Calculated properties

r²SCAN predicts that Bi3IrO7 (Cmcm) has a closest Ir–O contact distance of 1.98 angstrom and a closest Bi–O contact distance of 2.26 angstrom.

r2SCAN+rVV10 gives CdZnSn₂As₄ (I-4, no. 82) a closest Zn–As contact distance of 2.47 angstrom, a closest Sn–As contact distance of 2.61 angstrom and a closest Cd–As contact distance of 2.63 angstrom.

r2SCAN+rVV10 gives MgHgCd₂S₄ (I-42m, no. 121) a closest Mg–S contact distance of 2.44 angstrom, a closest Cd–S contact distance of 2.53 angstrom and a closest Hg–S contact distance of 2.56 angstrom.

r2SCAN+U predicts that BaFe₂(SeO₃)₄ (P2/c, no. 13) has a closest Se–O contact distance of 1.69 angstrom, a closest Fe–O contact distance of 1.99 angstrom and a closest Ba–O contact distance of 2.77 angstrom.

r²SCAN gives TiAl₃C₃ (P6₃/mmc, no. 194) a closest Al–C contact distance of 1.90 angstrom and a closest Ti–C contact distance of 2.34 angstrom.

r2SCAN+rVV10 gives Gd₂SiCl₂ (P-3m1, no. 164) a closest Gd–Cl contact distance of 2.83 angstrom and a closest Gd–Si contact distance of 2.88 angstrom.

r2SCAN+rVV10 predicts that C5H4N2O7U (P21/c) has a closest U–O contact distance of 1.77 angstrom.

r2SCAN+rVV10 gives Cd2ZnTe3 (Cc) a closest Zn–Te contact distance of 2.64 angstrom and a closest Cd–Te contact distance of 2.81 angstrom.

r²SCAN gives orthorhombic Gd₂TiO₅ a closest Ti–O contact distance of 1.77 angstrom and a closest Gd–O contact distance of 2.31 angstrom.

r²SCAN predicts that Nb₂FeNi₃ (P6₃/mmc, no. 194) has a shortest Ni–Ni distance of 2.37 angstrom, a closest Fe–Ni contact distance of 2.40 angstrom and a closest Nb–Ni contact distance of 2.76 angstrom.

r²SCAN gives RbZn₄(BO₃)₃ (P2/c, no. 13) a closest B–O contact distance of 1.34 angstrom, a closest Zn–O contact distance of 1.90 angstrom and a closest Rb–O contact distance of 2.99 angstrom.

r2SCAN+rVV10 predicts that PtV₂S₆ (C2/m, no. 12) has a closest V–S contact distance of 2.30 angstrom and a closest Pt–S contact distance of 2.37 angstrom.

r²SCAN gives manganese gallium sulfide (I-4, no. 82) a closest Ga–S contact distance of 2.28 angstrom and a closest Mn–S contact distance of 2.42 angstrom.

r²SCAN predicts that CsSm(CO₃)₂ (C2/c, no. 15) has a closest C–O contact distance of 1.27 angstrom, a closest Sm–O contact distance of 2.37 angstrom and a closest Cs–O contact distance of 2.99 angstrom.

r2SCAN+U+rVV10 gives MnSn₂F₆ (P-3m1, no. 164) a closest Sn–F contact distance of 2.11 angstrom and a closest Mn–F contact distance of 2.13 angstrom.

r²SCAN predicts that CaTi₂O₅ (Pbam, no. 55) has a closest Ti–O contact distance of 1.81 angstrom and a closest Ca–O contact distance of 2.38 angstrom.

r²SCAN gives In₃AlN₄ (Cm, no. 8) a closest Al–N contact distance of 1.91 angstrom and a closest In–N contact distance of 2.11 angstrom.

r²SCAN gives Sc₅TaN₆ (C2/m, no. 12) a closest Ta–N contact distance of 2.17 angstrom and a closest Sc–N contact distance of 2.23 angstrom.

r²SCAN gives In₆TeO₁₂ (R-3, no. 148) a closest Te–O contact distance of 1.94 angstrom and a closest In–O contact distance of 2.08 angstrom.

r²SCAN gives wurtzstannite Cu₂HgGeS₄ a closest Ge–S contact distance of 2.25 angstrom, a closest Cu–S contact distance of 2.29 angstrom and a closest Hg–S contact distance of 2.55 angstrom.

r²SCAN predicts that orthorhombic MoRuP has a closest Ru–P contact distance of 2.30 angstrom and a closest Mo–P contact distance of 2.45 angstrom.

r²SCAN gives GaAl₃N₄ (P-43m, no. 215) a closest Al–N contact distance of 1.89 angstrom and a closest Ga–N contact distance of 1.95 angstrom.

r2SCAN+U gives MnNb₃O₆ (C2/m, no. 12) a closest Nb–O contact distance of 2.01 angstrom and a closest Mn–O contact distance of 2.23 angstrom.

r2SCAN+rVV10 gives Ag₂CdP₂S₆ (C2/c, no. 15) a closest P–S contact distance of 2.03 angstrom, a closest Ag–S contact distance of 2.47 angstrom and a closest Cd–S contact distance of 2.66 angstrom.